Q: What does PBEsol+SOC give for ordered CdPbSe0.5Te1.5 (space group R3m, rhombohedral)?
A: The calculated smallest valence-to-conduction band gap at the same k-point is 0.726 eV.

Task: estimate the mBJ result for AgLiHgSiS4 (space group I-4, tetragonal).
Answer: conduction-band effective mass 0.34 mₑ

Task: estimate the r2SCAN result for Pb2SnSSe2 (space group P-3m1, trigonal).
Answer: lattice constant a 4.284 Å, c 10.50 Å, density 7.196 g cm⁻³ and nearest-neighbor distance averaged over all atoms 3.005 Å

Task: estimate the PBEsol result for NiIn2 (space group I4/mcm) (on the lattice of IrIn2) (remark: without LO-TO splitting).
Answer: ω_max(Γ) 172 cm-1